First-principles data

Compound	Space group	System	Theory	Result
iridium monosilicide	#14	(010) slab, 20.5 Å thick film	HSE06	theoretical energy gap 0.00 eV
HfPt2Au	-	(110)-oriented slab, thickness t ≈ 12 Å	PBEsol	near-Fermi-level density of states (DOS, window half-width ≈ 0.2 eV) 0.343 states/eV per atom
Ag5Cu2	#166	palladium atom occupying a silver lattice site (Pd_Ag) (site 1 of 3), 1 in every 20 substituted	PBEsol	ΔE_sub -0.30 eV
Au6Ag5In	-	(001) film, about 12 Å thick ({110} on the underlying tetragonal axes)	HSE06	vacuum work function 4.45 eV